r²SCAN predicts that hexagonal HfB$_2$ (space group P6/mmm, no. 191) (structure type AlB$_2$, tensile axis ∥ [10$\bar{1}$0], other σ$_{ij}$ = 0) has a transverse strain (perpendicular to the load and to [-12-10], at 1% tensile strain) of -0.3 %, a transverse strain (perpendicular to the load and to [-12-10], at 2.5% tensile strain) of -0.6 %, a transverse strain (perpendicular to the load and to [-12-10], at 5% tensile strain) of -1.2 %, a transverse strain (perpendicular to the load and to [-12-10], at 7.5% tensile strain) of -2.0 %, a transverse strain (perpendicular to the load and to [-12-10], at 10% tensile strain) of -2.8 % and a transverse strain (perpendicular to the load and to [-12-10], at 11.3% tensile strain) of -3.2 %.
r²SCAN predicts that tetragonal Mo$_5$Si$_3$ (space group I4/mcm, no. 140) (structure type W$_5$Si$_3$, tensile axis ∥ [001], other σ$_{ij}$ = 0) (remark: past the first instability in r2SCAN) has a transverse strain (along [100], at 10% tensile strain) of -2.1 %, a transverse strain (along [100], at 12.5% tensile strain) of -2.6 %, a transverse strain (along [100], at 15% tensile strain) of -3.1 %, a transverse strain (along [100], at 17.5% tensile strain) of -3.6 %, a transverse strain (along [100], at 20% tensile strain) of -4.0 % and a transverse strain (along [100], at 22.5% tensile strain) of -4.4 %.
r²SCAN predicts that WC (space group P-6m2) (WC-type structure, in compression along [0001], other stresses relaxed) has a transverse strain (along [2-1-10], at 12% compressive strain) of 2.9 %, a transverse strain (along [2-1-10], at 14% compressive strain) of 3.6 %, a transverse strain (along [2-1-10], at 16% compressive strain) of 4.5 %, a transverse strain (along [2-1-10], at 18% compressive strain) of 5.9 %, a transverse strain (along [2-1-10], at 19% compressive strain) of 7.2 % and a transverse strain (along [2-1-10], at 20% compressive strain) of 8.6 %.
r²SCAN gives hexagonal Hf (space group P6$_3$/mmc, no. 194) (under uniaxial tension along [10$\bar{1}$0], all other stress components relaxed) (remark: past the first instability in r2SCAN) a transverse strain (along [-12-10], at 7.5% tensile strain) of -1.8 %, a transverse strain (along [-12-10], at 10% tensile strain) of -2.3 %, a transverse strain (along [-12-10], at 12.5% tensile strain) of -2.7 %, a transverse strain (along [-12-10], at 15% tensile strain) of -3.0 %, a transverse strain (along [-12-10], at 17.5% tensile strain) of -3.2 % and a transverse strain (along [-12-10], at 20% tensile strain) of -3.2 %.
r²SCAN predicts that ordered Bi-for-Mo substitution (1 per 16 Mo sites) in Mo (space group Im$\bar{3}$m, no. 229) (uncharged Mo$_{15}$Bi ordered cell, symmetry Pm-3m, pulled along [100] under uniaxial stress) has a transverse strain (along [010], at 13.5% tensile strain) of -4.1 %, a transverse strain (along [010], at 15% tensile strain) of -4.7 % and a transverse strain (along [010], at 17.5% tensile strain) of -5.6 %.
r²SCAN predicts that CoSi (space group P213) (B20 structure, in tension along [100], other stresses relaxed) has a transverse strain (perpendicular to the load and to [010], at 30% tensile strain) of -6.9 %.
r²SCAN predicts that cubic RuSi (space group Pm$\bar{3}$m, no. 221) (compression ∥ [111], all other σ$_{ij}$ = 0) (remark: past the first instability in r2SCAN) has a transverse strain (perpendicular to the load and to [1-10], at 12% compressive strain) of 4.4 %, a transverse strain (perpendicular to the load and to [1-10], at 14% compressive strain) of 5.1 %, a transverse strain (perpendicular to the load and to [1-10], at 16% compressive strain) of 5.8 %, a transverse strain (perpendicular to the load and to [1-10], at 18% compressive strain) of 6.5 %, a transverse strain (perpendicular to the load and to [1-10], at 20% compressive strain) of 7.3 % and a transverse strain (perpendicular to the load and to [1-10], at 22% compressive strain) of 8.1 %.
r²SCAN predicts that ordered Cu-for-Ti substitution (1 per 8 Ti sites) in TiN (space group Fm$\bar{3}$m, no. 225) (neutral Ti$_7$CuN$_8$ supercell, space group R3m, uniaxial tension along [100], all other stress components relaxed) (remark: the cell distorts with no load, and only one orientation of that was followed) has a transverse strain (perpendicular to the load and to [011], at 1% tensile strain) of -0.3 %, a transverse strain (perpendicular to the load and to [011], at 2.5% tensile strain) of -0.7 %, a transverse strain (perpendicular to the load and to [011], at 5% tensile strain) of -1.2 %, a transverse strain (perpendicular to the load and to [011], at 6.2% tensile strain) of -1.4 %, a transverse strain (perpendicular to the load and to [011], at 7.5% tensile strain) of -1.6 % and a transverse strain (perpendicular to the load and to [011], at 8.8% tensile strain) of -1.8 %.
r²SCAN predicts that cubic PtAl$_2$ (space group Fm$\bar{3}$m, no. 225) (fluorite phase, compressive loading parallel to [111], uniaxial stress condition) has a transverse strain (along [1-10], at 0.8% compressive strain) of 0.3 %, a transverse strain (along [1-10], at 2% compressive strain) of 0.7 %, a transverse strain (along [1-10], at 4% compressive strain) of 1.4 % and a transverse strain (along [1-10], at 6% compressive strain) of 2.1 %.
r²SCAN gives cubic RhAl (space group Pm$\bar{3}$m, no. 221) (under uniaxial tension along [111], all other stress components relaxed) a transverse strain (along [1-10], at 15% tensile strain) of -3.6 %.